Simulation summary

Hf3ZrSn2 (space group P-4m2), -1.5% biaxial strain in the (001) plane, other dimensions held by PET-OMat-S (machine-learned potential) => lowest Γ-point phonon frequency excluding acoustic modes (imaginary reported as negative) 59.78 cm⁻¹
CsLiCdS2 (space group P3m1) by GGA-PBEsol => atomic volume 25.3 Å³ per atom
hexagonal Sc3Pt2Sn3 (space group P-62m) by GGA-PBEsol => second-order elastic constant C33 123.5 GPa, second-order elastic constant C44 64.11 GPa, isotropic Poisson ratio (VRH) 0.295, polycrystalline longitudinal elastic wave velocity vl 4.329 km s⁻¹, transverse sound velocity vt of the polycrystalline aggregate 2.335 km s⁻¹, θD^el 286.4 K
tetragonal Sr2Ga3Al4Si (space group P-4m2) by MACE-MPA-0 (machine-learned potential) => lowest Γ-point phonon frequency excluding acoustic modes (imaginary reported as negative) 46.67 cm⁻¹
L12 HfPt3 (space group Pm-3m), (001) biaxial strain, ε = -1.5% by GGA-PBEsol => lowest Γ-point phonon frequency excluding acoustic modes (imaginary reported as negative) 113.6 cm⁻¹
trigonal Ga5AlPN5 (space group P3m1) by r²SCAN => ΔEf -0.62 eV/atom
hexagonal ZnO (space group P63/m) by GAM => theoretical minimum vertical band gap 1.220 eV; vs experimental value: ZnO (P63mc): band gap = 3.2 eV (bulk)
ottemannite Sn2S3 by HSE => theoretical bandgap energy 1.24 eV; vs experimental value: band gap = 1.09 eV